## an O vacancy with added N near the interface of amorphous SiO2 on amorphous InGaZnO4, 0.8 Å into the amorphous InGaZnO4 from interface 1
DFT (r2SCAN) results
remark: one site in one model; a metastable level in HSE06; the glass itself may hold the carrier; the same calculation in HSE06 missed its lab check
(+1/0) charge transition level above the a-InGaZnO<sub>4</sub> VBM: 0.69 eV

## Cu replacing Ga, plus added H, near the interface of an amorphous Al<sub>2</sub>O<sub>3</sub> layer on amorphous InGaZnO<sub>4</sub>, 1.9 Å from interface 1 on the amorphous InGaZnO<sub>4</sub> side
TASK results
remark: one site in one model; one charge is only metastable; the glass itself may hold the carrier; includes a wider rearrangement of the stack; its depth differs with its charge; the same calculation in HSE06 missed its lab check
(+3/0) charge transition level above the a-InGaZnO<sub>4</sub> VBM: -0.18 eV
(+2/+1) charge transition level above the a-InGaZnO<sub>4</sub> VBM: -0.85 eV